First-principles data

r2SCAN+D3(BJ) run on InAt3 [C2/m] finished: atomic volume = 43 A^3/atom
PBEsol run on V5WC3 [P3m1] finished: E_form = -0.5 eV atom⁻¹
LDA run on tetragonal Ag3LiY2Ba2 [I4mm], uniaxial strain ∥ [001]: -0.5% finished: electronic DOS in a window of about ±0.2 eV centered on the Fermi energy = 0.828 states/eV per atom, energy difference ΔE with respect to the unstrained lattice = 0.076 meV per atom, uniaxial stress (tension positive) = -0.244 GPa
PET-OMat-S (machine-learned potential) run on rhombohedral CuLaGe2 [R-3m] finished: G_VRH = 26.77 GPa, VRH Young's modulus = 72.15 GPa, elastic stiffness constant C11 = 126.5 GPa, elastic stiffness constant C12 = 62.35 GPa, elastic stiffness constant C13 = 53.76 GPa, elastic stiffness constant C33 = 118.9 GPa
PBEsol+SOC run on V2Os3 [I4/mmm] finished: calculated band gap = 0.0 eV
rigid-ion Morse (force field) run on rhombohedral Sn2AlLiO6 [R3] finished: bulk elastic modulus = 164 GPa
r2SCAN run on orthorhombic RhRuMo3Nb3 [Pmm2] finished: calculated band gap = 0.0 eV
PBEsol run on tetragonal Al4InSb5 [I-4m2] (remark: without LO-TO splitting) finished: highest optical phonon frequency at Γ = 328 1/cm